Simulation summary

Q: What does r²SCAN+rVV10 give for a gain peak (mostly the O-H stretch of hydrogen-bonded OH bonded to Si) in the infrared difference spectrum (after less before, reacting groups only, field normal to the surface, 20 cm-1 line width) of the step O-H* + MoCl5 → O-MoCl4* + HCl on hydroxylated (101) face of α-cristobalite SiO2 with 4.9 OH nm⁻² present as single silanols (A_cell = 1.6 nm²) (remark: not checked against measurements; the product may have lower forms)?
A: The IR intensity gain per cell, expressed as a single line of equal peak height is 72 km/mol.